Simulation summary

| formula | system | functional | remark | result |
|---|---|---|---|---|
| (110) face of copper with one iridium atom incorporated substitutionally in its first atomic layer | - | RPBE on rescaled rev-vdW-DF2 geometries | the same calculation in rev-vdW-DF2 missed its lab check on pure metals | substitution energy (Ir taken from solid Ir, Cu returned to solid Cu) 1.14 eV; segregation energy (from the like site 3.7 Å deep, negative if this site is favored) 0.94 eV |
| substitutional Sc at the Rh site 0.2 Å below the Al/Rh-terminated RhAl(110) surface | - | RPBE on rescaled rev-vdW-DF2 geometries | the same calculation in rev-vdW-DF2 missed its lab check on pure metals | substitution energy (Sc taken from solid Sc, Rh returned to solid Rh) 0.89 eV; segregation energy (from the like site 4.3 Å deep, negative if this site is favored) -1.42 eV |
| S_Si in C54-TiSi2(131) (Si/Ti termination, site depth 4.6 Å) | c > b > a cell setting | RPBE on rescaled rev-vdW-DF2 geometries | the same calculation in rev-vdW-DF2 missed its lab check on pure metals | substitution energy (S taken from gaseous H2S minus H2, Si returned to solid Si) 0.30 eV |
| Si-terminated TaSi2(10-12) slab with Sc substituted at one Si site 0.4 Å below the surface | - | r²SCAN+rVV10 on rescaled rev-vdW-DF2 geometries | the same calculation in rev-vdW-DF2 missed its lab check on pure metals | substitution energy (Sc taken from solid Sc, Si returned to solid Si) 0.00 eV; segregation energy (from the like site 4.2 Å deep, negative if this site is favored) -1.40 eV |
| Mn substituting for one Ru atom at a depth of 0.3 Å in Ru(10-11) | - | r²SCAN+rVV10 on rescaled rev-vdW-DF2 geometries | the same calculation in rev-vdW-DF2 missed its lab check on pure metals | substitution energy (Mn taken from a free Mn atom, Ru returned to solid Ru) -3.92 eV; segregation energy (from the like site 4.4 Å deep, negative if this site is favored) -0.50 eV |
| Nb substituting for Pd in amorphous Pd80Si20 | average over sites | PBEsol on r²SCAN geometries | not checked against measurements; a learned potential made the glass | substitution energy (against bulk Nb and bulk Pd) -0.04 eV |
| Be on Ni's site in amorphous Ni50Zr50 | mean over sites | RPBE on r²SCAN geometries | not checked against measurements; a learned potential made the glass; only 2 sites gave a value | substitution energy (against bulk Be and bulk Ni) 0.89 eV |
| Si-terminated IrSi(011) with one Si atom in the surface plane replaced by H | cell axes b < a < c, H displaced to one side of the vacancy, counting the cost of forming it | BEEF-vdW on rescaled rev-vdW-DF2 geometries | the same calculation in rev-vdW-DF2 missed its lab check on pure metals | substitution energy (H taken from gaseous ½ H2, Si returned to solid Si) 1.65 eV |
| Ga_Si in TiSi(210) (Si/Ti-terminated, site depth 5.0 Å) | lattice constants b < c < a | r²SCAN+rVV10 on rescaled rev-vdW-DF2 geometries | the same calculation in rev-vdW-DF2 missed its lab check on pure metals | substitution energy (Ga taken from gaseous GaH3 minus 3/2 H2, Si returned to solid Si) -0.99 eV |
| substitutional Zr on one Si site 4.4 Å below the Si-terminated (112) surface of tetragonal WSi2 | - | RPBE on rescaled rev-vdW-DF2 geometries | the same calculation in rev-vdW-DF2 missed its lab check on pure metals | substitution energy (Zr taken from solid Zr, Si returned to solid Si) 1.41 eV |
| Ga substituting for Ta in amorphous Ta50N32O18 | average over sites | PBEsol on r²SCAN geometries | not checked against measurements; a learned potential made the glass | substitution energy (against bulk Ga and bulk Ta) 1.24 eV |
| substitutional Nb at the Ir site 0.3 Å below the Al/Ir-terminated IrAl(110) surface | - | rev-vdW-DF2 | this method missed its lab check on pure metals | substitution energy (Nb taken from solid Nb, Ir returned to solid Ir) 1.22 eV; segregation energy (from the like site 4.4 Å deep, negative if this site is favored) -1.43 eV |
| Zr_Ti point defect 4.2 Å beneath the Al-terminated (110) surface of γ-TiAl | indices given with respect to the four-atom unit cell | RPBE on rescaled rev-vdW-DF2 geometries | the same calculation in rev-vdW-DF2 missed its lab check on pure metals | substitution energy (Zr taken from solid Zr, Ti returned to solid Ti) 0.07 eV |
| Ga in place of one Ni atom 3.3 Å below the Ni/Si-terminated NiSi(010) surface | axes b < a < c | RPBE on rescaled rev-vdW-DF2 geometries | the same calculation in rev-vdW-DF2 missed its lab check on pure metals | substitution energy (Ga taken from gaseous GaH3 minus 3/2 H2, Ni returned to ferromagnetic solid Ni) 1.14 eV; segregation energy (from the like site 5.0 Å deep, negative if this site is favored) -0.08 eV |
| S_Co in CoSi2(110) (Co/Si-terminated, site depth 1.9 Å) | - | BEEF-vdW on rescaled rev-vdW-DF2 geometries | the same calculation in rev-vdW-DF2 missed its lab check on pure metals; metastable, as the impurity lies over 1 eV lower away from the site | substitution energy (S taken from gaseous H2S minus H2, Co returned to ferromagnetic solid Co) 2.11 eV; segregation energy (from the like site 3.8 Å deep, negative if this site is favored) -0.09 eV |
| tetragonal MoSi2(110) surface (Mo/Si-terminated) containing one Mg-on-Si point defect at a depth of 2.3 Å | - | RPBE on rescaled rev-vdW-DF2 geometries | the same calculation in rev-vdW-DF2 missed its lab check on pure metals | substitution energy (Mg taken from solid Mg, Si returned to solid Si) 1.59 eV; segregation energy (from the like site 4.5 Å deep, negative if this site is favored) 0.08 eV |